Simulation summary

| Formula | Symmetry | Theory | Result | lab value |
|---|---|---|---|---|
| NiCoPt2O6 | R3 | r2SCAN+U | theoretical least direct gap 2.20 eV | - |
| Hg2GeF6 | C2/m | PBE0 | theoretical least direct gap 4.53 eV; density 6.10 g/cm³; energy above competing phases 16 meV/atom | - |
| NaLi2N | P63/mmc | hybrid DFT (HSE06) | theoretical least direct gap 1.54 eV | - |
| Ga2SbAs | I-42d | r2SCANh | theoretical least direct gap 1.11 eV; density 5.48 g/cm³ | GaAs0.5Sb0.5 (alloy, F-43m): band gap = 0.81 eV |
| TiBAsO6 | Fdd2 | hybrid DFT (HSE06) | theoretical least direct gap 5.51 eV; density 2.87 g/cm³; energy above competing phases 74 meV/atom | - |
| Cs3MgBr5 | I4/mcm | hybrid DFT (HSE06) | theoretical least direct gap 5.19 eV | - |
| HgAl2Te4 | I-42m | HSEsol | theoretical least direct gap 2.05 eV; density 5.81 g/cm³; energy above competing phases 12 meV/atom | HgAl2Te4 (I-4): density = 5.7 g/cm³ |
| K2NiAs2 | Cmcm | hybrid DFT (HSE06) | theoretical least direct gap 1.97 eV | - |
| KPF6 | R-3m | r2SCAN0 | theoretical least direct gap 11.53 eV; density 2.95 g/cm³; energy above competing phases -206 meV/atom | KPF6 (α, cubic, Pa-3): density = 2.591 g/cm³ |
| AgInF4 | I-4m2 | hybrid DFT (HSE06) | theoretical least direct gap 3.49 eV | - |
| Na2PdSe2 | Cmc21 | hybrid DFT (HSE06) | theoretical least direct gap 2.10 eV | - |
| scheelite-type NaLaW2O8 | I-4 | hybrid DFT (HSE06) | theoretical least direct gap 5.77 eV | NaLaW2O8 (I41/a): optical gap = 4.07 eV (powder, UV absorption spectroscopy) |